First-principles data

PBE gives Pb2HfTiS6 (space group Pmm2) (at 6 GPa) a reciprocal of the direction-averaged inverse hole effective mass of 0.624 m₀.